Compound, Space group, Method, Remark, Density of states within about 0.4 eV of the Fermi level [states/eV per atom]
Si4GeC3, P-43m, r2SCAN, doubtful, 0.084
SrAu2, P6/mmm, PBE, -, 0.329